First-principles data

Formula	Symmetry	Case	Method	Remark	Result
monoclinic HfO2	P21/c	Pd on Hf's site, charge -1, spin 1/2, about C1 symmetry, nucleus: O with 3 Hf at 2.07 to 2.18 Å and 1 Pd at 2.24 Å, 2.24 Å from the atom with the most spin	r2SCAN on HSE06 geometries	in a test radical the isotropic part was over 25% off the all-electron value	¹⁷O hyperfine coupling (Axx + Ayy + Azz)/3 -75.9 MHz; anisotropic ¹⁷O hyperfine coupling constant b (A∥ = a + 2b) -16.5 MHz
sapphire (alumina)	-	defect pair of a La atom occupying an Al lattice site and an Y atom occupying an Al lattice site (LaAl–YAl), charge -1, spin 1/2, about C1 symmetry, nucleus: O with 3 Al at 1.78 to 1.97 Å and 1 La at 2.18 Å, 3.19 Å from the atom with the most spin	PBEsol on HSE06 geometries	-	¹⁷O hyperfine coupling (Axx + Ayy + Azz)/3 -59.6 MHz; anisotropic ¹⁷O hyperfine coupling constant b (A∥ = a + 2b) -5.35 MHz; ¹⁷O quadrupolar coupling constant CQ 3.61 MHz; net unpaired spin inside the atomic Voronoi polyhedron 0.089 electrons